DFT results

r2SCAN+rVV10 run on ZrHTeI (R3m) finished: elastic constant (C11) = 123 GPa, elastic constant (C12) = 33.1 GPa, elastic constant (C13) = 9.0 GPa, elastic constant (C33) = 40.5 GPa, elastic constant (C44) = 10.5 GPa, elastic constant (C14) = 1.9 GPa
r2SCAN+rVV10 run on C9H11NOS (P-1) finished: elastic constant (C45) = -0.6 GPa, elastic constant (C46) = -0.3 GPa, elastic constant (C56) = 1.5 GPa
r2SCAN+rVV10 run on Ba4Sb3 (I-43d) finished: elastic constant (C11) = 60.4 GPa, elastic constant (C12) = 15.7 GPa, elastic constant (C44) = 12.1 GPa
DFT-r2SCAN run on Ca3CuSn3 (C2/m) finished: elastic constant (C44) = 35.4 GPa, elastic constant (C55) = 35.1 GPa, elastic constant (C66) = 25.2 GPa, elastic constant (C15) = 4.4 GPa, elastic constant (C25) = 2.7 GPa, elastic constant (C35) = -0.9 GPa
DFT-r2SCAN run on Pd8Si2Bi (C2/m) finished: elastic constant (C46) = 1.3 GPa
DFT-r2SCAN run on CaIrZnIn (C2/m) finished: elastic constant (C44) = 38.9 GPa, elastic constant (C55) = 30.7 GPa, elastic constant (C66) = 26.8 GPa, elastic constant (C15) = 1.0 GPa, elastic constant (C25) = -0.3 GPa, elastic constant (C35) = -13.3 GPa
r2SCAN+rVV10 run on SiP2S6 (R3) finished: elastic constant (C11) = 118 GPa, elastic constant (C12) = 28.8 GPa, elastic constant (C13) = 0.7 GPa, elastic constant (C33) = 37.1 GPa, elastic constant (C44) = 7.3 GPa, elastic constant (C14) = -0.8 GPa
DFT-r2SCAN run on CoPd2Sn4 (R-3m) finished: elastic constant (C11) = 120 GPa, elastic constant (C12) = 64.1 GPa, elastic constant (C13) = 88.5 GPa, elastic constant (C33) = 149 GPa, elastic constant (C44) = 52.2 GPa, elastic constant (C14) = 9.2 GPa
DFT-r2SCAN run on La3Fe2Ga9 (Immm) finished: elastic constant (C44) = 52.8 GPa, elastic constant (C55) = 61.2 GPa, elastic constant (C66) = 56.3 GPa
DFT-r2SCAN run on LiNiN (Pmc21) finished: elastic constant (C44) = 4.2 GPa, elastic constant (C55) = 24.1 GPa, elastic constant (C66) = 23.1 GPa
DFT-r2SCAN run on Sr2Pt3Ga4Sn (P-4m2) finished: elastic constant (C11) = 116 GPa, elastic constant (C12) = 66.0 GPa, elastic constant (C13) = 84.3 GPa, elastic constant (C33) = 139 GPa, elastic constant (C44) = 24.8 GPa, elastic constant (C66) = 18.7 GPa
DFT-r2SCAN run on Sr2PtSn2 (C2/m) finished: elastic constant (C11) = 72.6 GPa, elastic constant (C12) = 32.5 GPa, elastic constant (C13) = 29.8 GPa, elastic constant (C22) = 99.2 GPa, elastic constant (C23) = 40.3 GPa, elastic constant (C33) = 86.2 GPa
r2SCAN+U run on Bi2NiZrO6 (P21/c) finished: elastic constant (C11) = 240 GPa, elastic constant (C12) = 114 GPa, elastic constant (C13) = 116 GPa, elastic constant (C22) = 231 GPa, elastic constant (C23) = 120 GPa, elastic constant (C33) = 233 GPa
DFT-r2SCAN run on Au2PtIn (P4/mmm) finished: elastic constant (C11) = 182 GPa, elastic constant (C12) = 161 GPa, elastic constant (C13) = 145 GPa, elastic constant (C33) = 175 GPa, elastic constant (C44) = 8.3 GPa, elastic constant (C66) = 35.9 GPa
DFT-r2SCAN run on Sc2MgIn2 (P4/mbm) finished: elastic constant (C11) = 109 GPa, elastic constant (C12) = 30.8 GPa, elastic constant (C13) = 56.1 GPa, elastic constant (C33) = 73.8 GPa, elastic constant (C44) = 58.8 GPa, elastic constant (C66) = 46.5 GPa
DFT-r2SCAN run on Co8Ni3 (C2/m) finished: elastic constant (C11) = 364 GPa, elastic constant (C12) = 183 GPa, elastic constant (C13) = 113 GPa, elastic constant (C22) = 289 GPa, elastic constant (C23) = 184 GPa, elastic constant (C33) = 366 GPa
r2SCAN+rVV10 run on VO3 (C2/m) finished: elastic constant (C46) = -1.8 GPa
r2SCAN+rVV10 run on C12H9Ag3As2N2O12 (P-1) finished: elastic constant (C44) = 17.6 GPa, elastic constant (C55) = 3.1 GPa, elastic constant (C66) = 6.2 GPa, elastic constant (C14) = -0.9 GPa, elastic constant (C15) = -0.1 GPa, elastic constant (C16) = -1.1 GPa
DFT-r2SCAN run on Mg2AlSi (P21/m) finished: elastic constant (C46) = -7.6 GPa
DFT-r2SCAN run on MgRhBi (F-43m) finished: elastic constant (C11) = 132 GPa, elastic constant (C12) = 71.4 GPa, elastic constant (C44) = 31.6 GPa
DFT-r2SCAN run on CrRh3 (P63/mmc) finished: elastic constant (C11) = 419 GPa, elastic constant (C12) = 148 GPa, elastic constant (C13) = 133 GPa, elastic constant (C33) = 433 GPa, elastic constant (C44) = 78.0 GPa
DFT-r2SCAN run on Pd5Au6Zn (Cmmm) finished: elastic constant (C44) = 59.7 GPa, elastic constant (C55) = 56.1 GPa, elastic constant (C66) = 38.8 GPa
DFT-r2SCAN run on ZnIrTeO6 (P-31c) finished: elastic constant (C11) = 315 GPa, elastic constant (C12) = 141 GPa, elastic constant (C13) = 86.1 GPa, elastic constant (C33) = 160 GPa, elastic constant (C44) = 47.0 GPa, elastic constant (C15) = -22.0 GPa
DFT-r2SCAN run on AgPt2Se4 (P2/m) finished: elastic constant (C11) = 119 GPa, elastic constant (C12) = 52.8 GPa, elastic constant (C13) = 54.9 GPa, elastic constant (C22) = 125 GPa, elastic constant (C23) = 54.3 GPa, elastic constant (C33) = 115 GPa